Simulation summary

According to DFT (r2SCAN), orthorhombic NiPt6I14 (Cmce) has a maximum on-site magnetic moment of 1.30 Bohr magnetons, a magnetisation μ0M of 0.00 T and an E(lowest non-FM order) − E(FM) of -11 meV per magnetic atom.
At the Boltzmann equation in PET-MAD, on a structure that the potential relaxed and DFT didn't, with Mg's mass set to 112.4 level, tetragonal Cu2MgGeTe4 (I-42m) (temperature: 300, mass of: Mg, mass: 112.4) shows a coherence fraction κC/κL at room temperature (MLIP, BTE, one element's mass changed) of 1.50 %, a Γ_4ph/Γ_total of heat-carrying modes (300 K, MLIP-based BTE, modified mass for one element) of 14.0 %, a mean free path above which phonons carry half of the heat at room temperature (Boltzmann transport equation, machine-learned potential, altered mass for one element) of 114.3 nm, a lattice thermal conductivity along the a axis at room temperature from the Boltzmann transport equation using a machine learning interatomic potential, with the mass of one element altered of 6.17 W/(m K), a b-axis lattice thermal conductivity κ_lat at room temperature with mass substitution on one element (machine-learned interatomic potential, phonon BTE) of 6.17 W/(m K) and a phonon thermal conductivity in the c direction at room temperature from the Boltzmann transport equation using a machine-learned interatomic potential, with one element's mass altered of 5.50 W/(m K).
At the DFT (r2SCAN) level, orthorhombic LaSiAsPH (Pca2_1) shows a magnetic moment per atom of 0.00 μ_B/atom.
At the DFT (r2SCAN) level, tetragonal Ca3Ta2O8 (I4_1/a) shows a bulk elastic modulus of 130 GPa.
According to DFT (r2SCAN), clinopyroxene-type lithium metavanadate has an ε_elec from r2SCAN of 3.66.
At the AMSET without the carriers' screening of phonons (r2SCAN's bands fitted to HSE06's, with spin-orbit coupling) level, tetragonal BeZnSb4 (P4_1) (temperature: 600, bands: hse06, carriers: electrons, doping: 19) shows a μn at 600 K from AMSET of 200 cm2/V·s, an AMSET-calculated n-type mobility at 600 K along the axis with the second-highest mobility of 258 cm2/V·s, a relative contribution of polar optical phonons to electron scattering in the pure crystal at 600 K of 85 %, an inverse electron lifetime due to polar phonons in the impurity-free crystal at 600 K of 9.3 per ps, a μe (n = 10¹⁹ cm⁻³, 600 K, AMSET) of 90 cm2/V·s and a σ (AMSET, ne = 10¹⁹ cm⁻³, T = 600 K) of 145 S/cm.
At the Boltzmann equation in PET-MAD, on a structure that the potential relaxed and DFT didn't level, trigonal Ba10PtV6O24 (P-3) (temperature: 300) shows an average fractional linewidth Γ/ω at room temperature from the phonon BTE with an ML potential of 11.04 %.
At the DFT (r2SCAN) level, rhombohedral Mg4Zr12C3N13 (R-3m) shows a modulus of rigidity (G) of 178 GPa and an elastic modulus (E) of 427 GPa.